1. ferroelectric orthorhombic HfO2, nearest-neighbor Mg(Hf)–V(O) pair, charge -1, spin 1/2, on the O site with 3 Hf at a mean 2.10 Å, about C1 symmetry, nucleus: Hf with 6 O at 2.01 to 2.23 Å, 3.56 Å from the atom with the most spin: HSE06 (remark: hardly checked against measurements for such a metal; the electron may be partly the host's own; the orbital term is left out, and may be large; the isotropic part lacks core polarization) ¹⁷⁷Hf Fermi contact hyperfine interaction 101 MHz, dipolar ¹⁷⁷Hf hyperfine coupling constant T (A∥ = a_iso + 2T) 10.5 MHz